{"compound": "ZnAu2Al", "space_group": "P4/mmm", "method": "HSE", "Debye characteristic temperature from elastic data [K]": 181.8}
{"compound": "TiTeHBr", "space_group": "#160", "method": "rVV10", "V/N [Å3/atom]": 19.3}
{"compound": "dinitrogen oxide (N2O)", "space_group": "#62", "system": "at p = 4 GPa", "method": "HSE06+D3", "calculated band gap [eV]": 7.35}
{"compound": "HfZrTi2S8", "space_group": "P3m1", "system": "-2% uniaxial strain along [11-20]", "method": "DFT-LDA", "energy difference ΔE with respect to the unstrained lattice [meV per atom]": 3.528, "σ (uniaxial, tension positive) [GPa]": -2.888}
{"compound": "CdAg2GeTe2Se2", "space_group": "#5", "method": "optPBE-vdW", "V/N [Å3/atom]": 30.5}
{"compound": "GaY2Si2", "space_group": "#71", "method": "HSE", "calculated band gap [eV]": 0.00}
{"compound": "BaSrSbCl", "space_group": "R3m", "method": "PET-MAD-S 1.6 (machine-learned potential)", "V/N [Å3/atom]": 37.8}
{"compound": "Sb3AsS2Se4", "space_group": "#8", "method": "HSE06+D3(BJ)", "ΔEf [eV atom⁻¹]": -0.24}